Within transition-state theory on PBE0-D3(BJ), the gas-phase reaction Sn(OiPr)4 + H2O → Sn(OH)(OiPr)3 + iPrOH (remark: not checked against measurements; the saddle lies below the separated products; the reactants first form a complex; the barrier from the reactants' complex may be much higher) is found to have a log10 k_eff (s⁻¹) per molecule at 100 Pa co-reactant pressure and 200 °C of 3.6, a log10 k_eff (s⁻¹) per molecule at 100 Pa co-reactant pressure and 300 °C of 3.5 and a log10 k_eff (s⁻¹) per molecule at 100 Pa co-reactant pressure and 400 °C of 3.4.